DFT results

Task: estimate the transition-state theory on optB88-vdW//r2SCAN+rVV10 (no better than guessing on published processes) result for the initial uptake of bis(ethylcyclopentadienyl)ruthenium after the inhibitor butyltrihydroxysilane (100 Pa; a layer with a one-molecule gap in each cell wherever it stays) on bare TiN(100) compared with a-Si3N4 terminated by 4.3 NH2 and 4.3 NH groups per nm² (p_precursor = 10 Pa) (remark: r2SCAN+rVV10 missed its lab check on sticking probabilities; first steps on ideal surfaces, not a film's selectivity; one patch of a glass that a learned potential made; the limits are for a further step that takes 1 s or no time; the slab has a lower form; this approach missed its lab check on selectivity; uptake on Si3N4 may be too high; uptake on TiN(100) may be too low).
Answer: lower limit of the base-10 logarithm of the rate of uptake on TiN(100) relative to that on Si3N4 at 150 °C -66.5, lower limit of the base-10 logarithm of the rate of uptake on TiN(100) relative to that on Si3N4 at 250 °C -54.7, upper estimate of the log10 relative uptake rate, TiN (100) versus Si3N4, at 150 °C -52.0 and upper estimate of the log10 relative uptake rate, TiN (100) versus Si3N4, at 250 °C -40.1